First-principles data

crystal & symmetry & case & theory & remark & result \\
\hline
reaction CH3* → CH2* + H* on Al-terminated θ-CuAl2(001) precovered with 4.1 CH3 per nm² & - & 1.46 nm² cell & r2SCAN+rVV10//rev-vdW-DF2 & the same calculation in rev-vdW-DF2 missed its lab check on clean surfaces' barriers; the surface itself rearranges & barrier height from the adsorbed reactant to the transition state 1.63 eV; reverse activation barrier from the separately adsorbed products 1.87 eV; coverage-induced shift of the transition-state energy from its clean-surface value, both relative to the gas phase -0.02 eV \\
amorphous Ga-Zn-O with Ga:Zn = 1:5 & - & Ga atom (neighbours O at 1.81, 1.84 and 1.91 Å; H at 1.59 Å; nearest metal Zn at 2.87 Å; 1.59 Å from the defect) at an O vacancy holding two H (charge 0; as two H on metals; the missing O was bonded to 2 Ga and 1 Zn; nearest metals Ga at 1.7 Å, Zn at 1.9 Å, Ga at 2.9 Å, Zn at 3.4 Å and Zn at 3.6 Å) & LAK on r2SCAN geometries & such values missed their lab check; a learned potential made the glass; includes a lasting rearrangement of the glass & ⁷¹Ga NMR quadrupolar coupling parameter C_Q 19.6 MHz; η (EFG) 0.23 \\
pristine TiN(100) & - & O atom (in C5H9O2; bonded to C, and to Ti of the surface; one of 2 alike) of reacted tBuCOOH (split into C5H9O2 (on Ti) and H (on Ti)), coverage 0.86 per nm² & RPBE ΔSCF on r2SCAN+rVV10 geometries & its lab check passed, but had no case like this; other products may be lower & O 1s XPS peak position on a Fermi-referenced binding-energy scale calibrated with one measured line 531.84 eV \\
amorphous In-Ga-O with In:Ga = 2:1 & - & O atom (bonded to 4 In at 2.08 to 2.46 Å), defect-free, quenched sample 2 & DFT-r2SCAN & such values missed their lab check; a learned potential made the glass & nuclear quadrupole coupling constant C_Q of ¹⁷O 3.24 MHz; η (EFG) 0.43 \\
amorphous InGaZnO₄ generated with a cooling rate of 3 K/ps & - & Ga atom (bonded to 4 O; 3.71 Å from the defect) at interstitial H (charge -1; as H on metal; nearest metals Zn at 1.6 Å, Zn at 1.8 Å, Ga at 3.0 Å, Zn at 3.4 Å and Zn at 3.4 Å) & DFT-r2SCAN & such values missed their lab check; a learned potential made the glass; usually not the lowest form at this charge; includes a lasting rearrangement of the glass & ⁷¹Ga NMR quadrupolar coupling parameter C_Q 8.8 MHz; η (EFG) 0.24 \\
4H-carborundum & - & V_Si-Oᵢ associate, 4H polytype, charge -1, spin 1/2, on the hexagonal site of Si, about Cs symmetry, nucleus: Si with 4 C at 1.84 to 1.90 Å, 1.84 Å from the atom with the most spin & DD-PBE0 on HSE06 geometries & - & site spin magnetisation (Voronoi-cell integration) 0.006 electrons \\
monoclinic hafnium(IV) oxide & - & point defect Cuᵢ, in its lowest form at each charge & DFT-r2SCAN & not checked against measurements & Ω_rel for q = +2 with EF at the valence-band maximum 6.7 Å3; charge-state +2 relaxation volume, Fermi level pinned to the conduction band edge 8.4 Å3 \\
O-precovered Ru(0001) (0.25 ML, hcp sites, 2×2) & - & surface Ru atom (bonded to O and 9 Ru, and to C and W of the adsorbate; 1.1 Å below the adsorbate-free surface's top heavy atom; one of 2 alike) beside reacted W(CO)6 (split into C5O5W (on Ru) and CO (on Ru)), coverage 0.99 per nm² & r2SCAN ΔSCF on r2SCAN+rVV10 geometries & its lab check passed, but had no case like this; other products may be lower & Ru 3d5/2 XPS peak position on a Fermi-referenced binding-energy scale calibrated with one measured line 280.04 eV; ΔEB(Ru 3d5/2) relative to the substrate line 0.05 eV; initial-state component of the Ru 3d5/2 binding energy shift with respect to the substrate line 0.08 eV; final-state contribution to the Ru 3d5/2 core-level shift relative to the substrate peak -0.03 eV \\
the gas-phase dissociation InMe2(NHMe)⁺ → InMe2 + NHMe⁺ (rearranged) & - & - & ωB97M-V//ωB97X-D3(BJ) & not checked against measurements & ΔE_diss(0 K) 1.52 eV \\
the aqueous oxidation of the Ge-H bond of GeH2(SiH3)-H (a cluster model of SiGe) by HO2⁻ & - & 3 further explicit waters, etchant at 1 mol/L, one-step oxidation & r2SCAN-D4/SMD//B3LYP-D4 & this method missed its lab check; B3LYP-D4 and ωB97M-V disagree, so the saddle may be misplaced; ωB97M-V's barriers for Ge and SiGe are far above those from measured etch rates & Gibbs free energy of activation ΔG‡ at 25 °C for the greatest climb from the reactants or any previously reached minimum 81.8 kJ/mol; base-10 logarithm of the per-bond Eyring rate in s⁻¹ at 25 °C and an etchant concentration of 1 mol L⁻¹ -1.5 \\
wurtzite beryllium monoxide & - & point defect Pᵢ & DFT-r2SCAN & the guest may have taken a host atom's site; this charge state isn't settled & minimum P–O interatomic distance in charge state +3 1.62 Å; minimum P–Be interatomic distance in charge state -3 1.90 Å \\
gas-phase dissociation GaMeI → GaI + CH3 & - & - & ωB97M-V//ωB97X-D3(BJ) & not checked against measurements & 0 K bond dissociation energy 0.91 eV \\
perfect crystal of bcc Mo & - & pulled normal to (112) at 0 K with the lateral lattice held and no shear, in its smallest cell, which allows no slip, tension positive & DFT-PBEsol & - & normal component of stress at 0% extension -0.2 GPa; normal component of stress at 3% extension 11.7 GPa; normal component of stress at 6% extension 21.0 GPa; normal component of stress at 9% extension 27.9 GPa; normal component of stress at 12% extension 33.3 GPa; normal component of stress at 15% extension 37.2 GPa \\
2H-moly disulfide & P6₃/mmc & point defect Be_Mo, with the pure elements as reservoirs & rev-vdW-DF2 with HSE06 band edges & not checked against measurements & ΔHf (EF = E_VBM + Eg/2) 4.23 eV; thermodynamically stable charge state at EF = E_VBM + Eg/2 -1 e \\
zinc blende boron monoarsenide & - & Hᵢ-Hᵢ associate, charge 0, C3v symmetry, local vibrational mode: the 3rd highest of 6, a bend or wag of H across its bond to B, 2-fold degenerate & RPBE at r2SCAN's lattice & the cell may be too small & harmonic mode frequency ω (64-site supercell, Brillouin zone sampled at one point) 1074 cm-1 \\
H-covered Si(001)-2×1 & - & reaction Si3H8(g) + H* → Si2H5* + SiH4(g) (exchange with a surface group; the molecule's Si atom gives one of its own H atoms to the leaving group, and takes the surface's) at a surface Si atom, 2.36 nm² cell & r2SCAN+rVV10 & - & Si–Si distance for the bond formed in the reaction, in the product 2.35 Å; Si-H bond length of the newly formed bond in the product 1.49 Å \\
one P atom filling a monovacancy 4.5 Å beneath the Ti(0001) surface & - & - & RPBE on rescaled rev-vdW-DF2 geometries & the same calculation in rev-vdW-DF2 missed its lab check on pure metals; magnetic, but relaxed without spin & formation energy of substitutional P at the Ti site relative to PH₃(g) − 3/2 H₂(g) and Ti(s) -1.62 eV \\
Zr-alloyed SrTiO₃ perovskite with 1 Zr on the Ti sublattice per 4 formula units & - & (110) film at +2% biaxial strain, space group P1 & DFT (LDA) & not checked against measurements; for one orientation of the dopants & strain energy referenced to the fully relaxed, stress-free cell 38.8 meV per formula unit; mean of the two in-plane principal stresses (tension taken as positive) 5.3 GPa \\
reaction Ir(EtCp)(cod)* → Ir(EtCp)* + cod* on Ir(111) precovered with 7.4 O per nm² & - & 1.61 nm² cell, cod: 1,5-cyclooctadiene & r2SCAN+rVV10//rev-vdW-DF2 & the same calculation in rev-vdW-DF2 missed its lab check on clean surfaces' barriers; DFT didn't follow the whole path & transition-state energy relative to the gas-phase reactant 0.28 eV \\
transition state for the gas-phase ligand-exchange reaction WO₂Cl₂ + Si₂H₆ → WH(O)₂Cl + SiH₃SiH₂Cl & - & singlet path & ωB97X-D3(BJ) & - & W-Cl distance (breaking bond) 2.48 Å; W–Cl Mayer BO (bond being broken) 0.58; Si-H distance (breaking bond) 1.71 Å; Si–H Mayer BO (bond being broken) 0.42; W-H distance (forming bond) 1.80 Å; forming-bond W-H Mayer BO 0.48 \\
Si(001)-(2×1) with all other surface sites capped by H & - & reaction SbH3(g) → SbH2* + H* (dissociative adsorption; SbH2 goes to the Ge atom and H to the Si atom) at the two atoms of one dimer (bare Si and bare Ge), 2.36 nm² cell & transition-state theory on ωB97M-V//r2SCAN+rVV10 with a CCSD(T) cluster correction & r2SCAN+rVV10 missed its lab check on barriers & log10 of the number of barrier crossings per second per free site from the gas at 1 Torr, 400 °C 4.2; log10 of the number of barrier crossings per second per free site from the gas at 1 Torr, 600 °C 3.7; log10 of the number of barrier crossings per second per free site from the gas at 1 Torr, 800 °C 3.4; log10 of the number of barrier crossings per second per free site from the gas at 1 Torr, 1000 °C 3.3; log10 of the surface reaction rate constant in s⁻¹, starting from the adsorbed state, at 400 °C 8.9; log10 of the surface reaction rate constant in s⁻¹, starting from the adsorbed state, at 600 °C 9.6 \\
gaseous HfCl3(NSi2H6)⁺ & - & doublet, cation of: trichloro(disilylamido)hafnium & ωB97X-D3(BJ) & - & net Hirshfeld charge on the Hf atom 0.77 e; net charge on each Cl atom from Hirshfeld population analysis -0.09 e; Hirshfeld charge on the disilylamido ligand 0.51 e; integrated spin density on the Hf atom (Hirshfeld partitioning) 0.03; Hirshfeld spin population on each Cl atom 0.02; Hirshfeld spin population on the disilylamido ligand 0.93 \\
the aqueous conversion of [Ba(C5H7O2)(H2O)6]⁺ (dodecahedral, singlet, ligand bound by 2 carbonyl O) to [Ba(C5H7O2)(H2O)5]⁺ (capped trigonal prismatic, singlet, ligand bound by 2 carbonyl O) & - & balanced by liquid water; ligand, in any protonation state: acetylacetonate & ωB97M-V/SMD//B3LYP-D4 with 12 explicit outer waters and a learned potential's vibrations & not checked against measurements; unsure by about 10 kJ/mol & standard Gibbs energy change (ΔG°, 25 °C) 14.0 kJ/mol \\
pair of neutral Sr and Bi atoms in vacuum & - & lowest electronic state found, head-on collision, by centre-of-mass energy & scalar-relativistic CCSD(T) & not checked against measurements; lacks spin-orbit coupling, which matters here; less sure, as one determinant describes the pair poorly & classical turning point at 1 eV 2.496 Å \\